Calculated properties

## Hg2Zn2TeSe3 [C2]
Boltzmann equation in r2SCAN+rVV10 results
fraction of the phonon thermal conductivity carried by interband tunneling at 300 K (r2SCAN BTE): 12.69 %
highest-to-lowest directional ratio of lattice thermal conductivity κl at 300 K obtained by solving the BTE with r2SCAN force constants: 1.16
lowest directional κL at 300 K (r2SCAN, phonon BTE): 0.74 W/(m K)
average frequency-normalised phonon linewidth at 300 K (Boltzmann transport, r2SCAN): 5.08 %
mean κ_lat at T = 300 K obtained by solving the phonon Boltzmann equation with r2SCAN force constants: 0.81 W/(m K)